Simulation summary

Within PBEsol on HSE06 geometries, a nearest-neighbor S_O–V_O pair in B4 zinc oxide (charge +1, spin 1/2, about Cs symmetry, nucleus: Zn with 3 O at 1.91 to 1.94 Å, 3.51 Å from the atom with the most spin) (remark: this charge is never the stable one; the isotropic part lacks core polarization) is found to have a ⁶⁷Zn Fermi contact parameter a of 15.3 MHz and a Zn-67 anisotropic HFCC A_dip (A∥ = A_iso + 2A_dip) of 2.14 MHz.